Computed values

DFT-PBEsol gives Bi₂FeAlO₆ (space group R3, #146) ((0001) plane strained biaxially by -1%) (remark: not the ground state) an out-of-plane strain ε$_⊥$ for the (0001) orientation of 0.697 %.
GFN1-xTB (tight binding) predicts that Al3P2As (space group P3m1) (-1.5% uniaxial strain along [1-100]) has a V/N of 21.3 A^3/atom.
LAK predicts that C$_4$Nb$_2$TaTi (space group P2/m, #10) (uniaxial [100] strain of +4.5%, laterally clamped) has a calculated energy gap of 0.00 eV.
r2SCAN+rVV10 gives NbO$_4$V (space group Pmn2$_1$, #31) (uniaxially strained by +1.5% along [010]) a density of electronic states g(E) within roughly 0.4 eV on either side of the Fermi level of 0.357 states/eV per atom, a spin polarisation of the electronic states near the Fermi level of 81.64 % and a max. atomic spin moment m$_s$ of 1.741 μ_B.